Task: estimate the r2SCAN on HSE06 geometries result for interstitial H next to interstitial H in monoclinic ZrO2 in P21/c (charge -1, spin 1/2, about C1 symmetry, nucleus: Zr with 7 O at 2.11 to 2.29 Å and 1 H at 2.40 Å, with the most spin) (remark: not checked against measurements; this charge is never the stable one; the sign means little, as η is near 1).
Answer: quadrupole coupling eQVzz/h of ⁹¹Zr 16.5 MHz

Task: estimate the PBEsol on HSE06 geometries result for La on Zr's site in HfZrO4 in Pc (polar orthorhombic phase, Hf and Zr in alternate (001) planes, charge 0, spin 1/2, about C1 symmetry, nucleus: Zr with 7 O at 2.02 to 2.28 Å, 2.12 Å from the atom with the most spin) (remark: a lower, rearranged state exists).
Answer: quadrupole coupling eQVzz/h of ⁹¹Zr 37.6 MHz and net spin on the atom (in its Voronoi cell) -0.009 electrons